We ran ωB97M-V//ωB97X-D3(BJ) on the gas-phase dissociative electron attachment e⁻ + RhCp(N2) → Rh(N2) + Cp⁻ (remark: not checked against measurements; a ground state's spin is unsure) and found that its thermochemical threshold energy at 0 K is 1.19 eV.
We ran B2GP-PLYP-D3(BJ)//ωB97X-D3(BJ) on the gas-phase dissociative ionization e⁻ + OsCp → Os + Cp⁺ + 2 e⁻ (remark: not checked against measurements; a structure keeps a stray imaginary mode) and found that its thermochemical threshold energy at 0 K is 11.80 eV.
When the gas-phase dissociative electron attachment e⁻ + ZrCpMe2 → ZrCpMe + CH3⁻ is calculated with PBE0-D3(BJ)//ωB97X-D3(BJ) (remark: not checked against measurements), the thermochemical threshold energy at 0 K is 2.97 eV.
We ran r2SCAN-D4//ωB97X-D3(BJ) on O atom elimination from CrO2(OH) upon gas-phase electron capture to leave the CrO(OH)⁻ anion (remark: not checked against measurements) and found that its thermochemical threshold energy at 0 K is 4.18 eV.
We ran PBE0-D3(BJ)//ωB97X-D3(BJ) on the gas-phase dissociative ionization e⁻ + TiF2(NMe2)2 → TiF2(NMe2) + NMe2⁺ + 2 e⁻ (remark: not checked against measurements; a ground state's spin is unsure; the ion is taken intact, though it has a lower isomer) and found that its thermochemical threshold energy at 0 K is 11.73 eV.
We ran PBE0-D3(BJ)//ωB97X-D3(BJ) on the gas-phase dissociative electron attachment e⁻ + SiMe3 → SiMe2⁻ + CH3 (remark: not checked against measurements) and found that its thermochemical threshold energy at 0 K is 2.28 eV.
We ran r2SCAN-D4//ωB97X-D3(BJ) on the gas-phase dissociative electron attachment e⁻ + c-C4H2F6 → C4HF6⁻ (SMILES FC1(F)[CH]C(F)(F)C1(F)F) + H (parent molecule: 1,1,2,2,3,3-hexafluorocyclobutane) (remark: not checked against measurements) and found that its thermochemical threshold energy at 0 K is 1.21 eV.
We ran ωB97M-V//ωB97X-D3(BJ) on the gas-phase dissociative electron attachment e⁻ + SiFBr2I → SiBr2I⁻ + F (remark: not checked against measurements) and found that its thermochemical threshold energy at 0 K is 3.08 eV.
We ran PBE0-D3(BJ)//ωB97X-D3(BJ) on the gas-phase dissociative ionization e⁻ + RhCp(CO)(PF3) → Rh(CO)(PF3)⁺ + Cp + 2 e⁻ (remark: not checked against measurements) and found that its thermochemical threshold energy at 0 K is 11.39 eV.
We ran r2SCAN-D4//ωB97X-D3(BJ) on the gas-phase dissociative ionization e⁻ + OsOCl4 → OsCl4 + O⁺ + 2 e⁻ (remark: not checked against measurements; a ground state's spin is unsure) and found that its thermochemical threshold energy at 0 K is 18.59 eV.
We ran CCSD(T)//ωB97X-D3(BJ) on the gas-phase electron-impact dissociative ionization InFCl2 + e⁻ → F⁺ + InCl2 + 2e⁻ (remark: not checked against measurements) and found that its thermochemical threshold energy at 0 K is 21.87 eV.
We ran B2GP-PLYP-D3(BJ)//ωB97X-D3(BJ) on the gas-phase DEA reaction SeO2Cl2 + e⁻ → SeO2Cl + Cl⁻ (remark: not checked against measurements) and found that its thermochemical threshold energy at 0 K is -1.57 eV.
We ran ωB97M-V//ωB97X-D3(BJ) on electron-impact cracking of WClBr gas to WCl⁺ + Br + 2e⁻ (remark: not checked against measurements; a ground state's spin is unsure) and found that its thermochemical threshold energy at 0 K is 11.76 eV.
We ran r2SCAN-D4//ωB97X-D3(BJ) on the gas-phase dissociative ionization e⁻ + FeI2(CO)2 → FeI2(CO) + CO⁺ + 2 e⁻ (remark: not checked against measurements; a ground state's spin is unsure) and found that its thermochemical threshold energy at 0 K is 14.73 eV.
We ran PBE0-D3(BJ)//ωB97X-D3(BJ) on the gas-phase dissociative ionization e⁻ + SnMe3(SiMe3) → SnMe3⁺ + SiMe3 + 2 e⁻ (remark: not checked against measurements) and found that its thermochemical threshold energy at 0 K is 9.16 eV.
When the gas-phase DEA reaction GaHI + e⁻ → GaI + H⁻ is calculated with CCSD(T)//ωB97X-D3(BJ) (remark: not checked against measurements), the thermochemical threshold energy at 0 K is 0.31 eV.